{"compound": "bare cubic TaN(100), distorted", "system": "bis(tert-butylimido)bis(dimethylamido)molybdenum adsorbed, 1.54 nm² cell", "method": "r2SCAN+rVV10", "remark": "a structure isn't fully relaxed; the adsorbed molecule has a nearly broken bond; the ideal slab's distortion is peculiar to this cell", "shortest distance from the molecule's N to the surface's Ta [Å]": 1.90, "shortest distance from the molecule's Mo to the surface's N [Å]": 2.12, "elongation of the molecule's most stretched Mo-N bond on adsorption [%]": 25, "net Bader charge of the adsorbed molecule [e]": -1.76}